Calculated properties

formula & symmetry & system & functional & remark & result \\
\hline
Ta3RuSe8 & Cm & I substituting for Se (site 2 of 4), 1 in 16 & DFT (r2SCAN) & doubtful: it includes the strain energy of another functional's geometry & substitution energy E_sub 0.3 eV \\
In₂AlBSb₄ & P1, triclinic & - & N12 & - & density of states within about 0.4 eV of the Fermi energy 0.099 states/eV per atom \\
RhIn₂S₄ & Imma, orthorhombic & neutral V_{In} (4-fold site), 28-atom supercell, elemental reference states & MS-B86bl & doubtful: it includes the strain energy of another functional's geometry & E_f 0.0 eV \\
LaRu2Si2N & I4/mmm & (100) surface, 10.2 Å film & r²SCAN+SOC & - & calculated bandgap 0.0 eV \\
MgZnIn4O8 & R3m & - & r²SCAN+D4 & doubtful: it includes the strain energy of another functional's geometry & ΔHf -2.0 eV per atom \\
Ta3NbCo12 & P-6m2 & - & PBEsol+DMFT & - & max. long-lived d moment (PM state) 0.222 μB \\
La₂CN₃Cl & Cmmm, orthorhombic & neutral Cᵢ, 28-atom supercell & hybrid DFT (HSE06) & - & maximum displacement of a host atom from its unrelaxed position 0.305 Å \\
Sc₈Te & P6̄2m, hexagonal & neutral V_{Sc} (13-fold site), 27-atom supercell, Te-rich conditions & r²SCAN+SOC & doubtful: it includes the strain energy of another functional's geometry & E_f 2.2 eV \\
rhombohedral V₂O₃ & - & Hf_{V}, substituted fraction x = 1/16 & hybrid DFT (HSE06) & doubtful: the cell isn't fully relaxed & density of states within about 0.4 eV of the Fermi energy 0.077 states/eV per atom; spin polarization ratio near the Fermi energy 99.75 %; total spin moment per cell 31 μB; largest local spin magnetic moment μ_spin 1.776 μB \\
W3GaAl3Ge2 & C2 & - & DFT (r2SCAN) & - & density of states within about 0.2 eV of the Fermi energy 0.289 states/eV per atom \\
In3BiTe4 & I4/mmm & - & DFT-PBEsol & - & density of states within about 0.2 eV of the Fermi energy 0.545 states/eV per atom; GH 13.33 GPa; polycrystalline Young's modulus (Hill) 36.43 GPa; C11 83.62 GPa; C12 34.14 GPa; C13 27.08 GPa \\
Tl₂Cu₂HfSe₄ & C2/m, monoclinic & (010)-oriented surface, 5.8 Å thick film & hybrid DFT (HSE06) & - & electron affinity χ 3.3 eV \\
ordered Ga₀.₆₂₅Al₀.₃₇₅P & Cm, monoclinic & neutral V_{P} (site 5 of 8), 32-atom supercell, elemental reference states & DFT (LDA) & doubtful: it includes the strain energy of another functional's geometry & E_f 3.3 eV \\
BaPdZnAl & R3m, rhombohedral & (112̄0)-oriented surface, 6.5 Å thick film & TASK & - & electron work function 1.7 eV \\
TaH2 & - & (111) film, about 10 Å thick & HSE12 & - & calculated bandgap 0.0 eV \\
NaCuMnSe₂ & Cm, monoclinic & Ag_{Cu}, substituted fraction x = 1/6 & DFT (r2SCAN) & - & a-axis length 7.140 Å; cell length b 4.129 Å; lattice constant c 7.159 Å; average distance from the impurity site to the 7 nearest atoms 2.836 Å; atomic volume change ΔΩ/Ω0 1.635 % \\
Pt2CuAl & I4/mmm & (100) surface, 6.0 Å film & optB88-vdW & - & electron work function 5.2 eV \\
B₅PAs₃Sb & R3m, rhombohedral & (112̄0)-oriented surface, 6.8 Å thick film & r²SCAN+D3(BJ)-ATM & - & electron affinity χ 4.7 eV \\
FrK₂Ag₃Bi₂ & R3̄m, rhombohedral & - & PET-MAD-S 1.6 (machine-learned potential) & - & GH 10.40 GPa; polycrystalline Young's modulus (Hill) 26.22 GPa; C11 30.12 GPa; C12 12.13 GPa; C13 12.55 GPa; C33 29.87 GPa \\
Li₄BaAs₂ & R3̄m, rhombohedral & (101̄1)-oriented surface, 11.4 Å thick film & GW (G0W0@PBEsol) & - & calculated bandgap 2.0 eV \\
Rh7Pt & Fm-3m & Ag substituting for Pt, 1 in 4 & hybrid DFT (HSE06) & - & density of states within about 0.4 eV of the Fermi energy 0.924 states/eV per atom \\
α-Nb₂C & Pnma, orthorhombic & Pb_{Nb} (site 2 of 2), substituted fraction x = 1/16 & hybrid DFT (HSE06) & - & substitution energy E_sub 4.6 eV \\
Ta₂NbV₂N₅ & P3m1, trigonal & neutral v_{N} (site 4 of 5), 40-atom supercell & r²SCAN+D3(BJ)-ATM & - & density of states within about 0.4 eV of the Fermi energy 0.199 states/eV per atom; spin polarization ratio near the Fermi energy 29.48 %; total spin moment per cell 0.982 μB; largest local spin magnetic moment μ_spin 0.627 μB \\
rock-salt PuAs & - & (110)-oriented surface, 12.2 Å thick film & PET-OMat-S (machine-learned potential) & - & surface energy 1.2 J m⁻² \\
Au₃Ag₇In₂ & P3m1, trigonal & neutral V_{In} (next to 6 Ag and 6 In), 48-atom supercell, elemental reference states & DFT-PBEsol & doubtful & E_f -0.1 eV \\
Ba₂Cu₂O₃ & P1̄, triclinic & - & hybrid DFT (HSE06) & - & calculated bandgap 3.5 eV \\
Ni₂Cu₁₃ & P1̄, triclinic & - & MEAM (force field) & - & lowest optical-branch frequency at the BZ center (negative for an imaginary mode) 109.6 1/cm \\
Ta₂Rh₃ & Fdd2, orthorhombic & (100)-oriented surface, 9.4 Å thick film & hybrid DFT (HSE06) & - & calculated bandgap 0.0 eV \\
Ti2Ni9Zn & P4/mmm & neutral Ni-on-Zn antisite, 48-atom cell & TASK & - & density of states within about 0.4 eV of the Fermi energy 0.644 states/eV per atom; spin polarization ratio near the Fermi energy -45.31 %; total spin moment per cell 6.324 μB; largest local spin magnetic moment μ_spin 0.954 μB \\
Ir2Rh & - & (001) film, about 11 Å thick, with Au for the outermost Rh & DFT (r2SCAN) & - & density of states within about 0.2 eV of the Fermi energy 1.182 states/eV per atom \\
YMoN₃ & P2₁/m, monoclinic & (110)-oriented surface, 8.9 Å thick film & DFT-PBEsol & - & ionization potential 5.5 eV \\
ZnCd4Se4S & I-4 & - & DFT (r2SCAN) & - & median optical transition energy 5.573 eV; mixing energy relative to ZnCd₄Se₅ and ZnCd₄S₅ in the I4̄ structure 2.460 meV per atom \\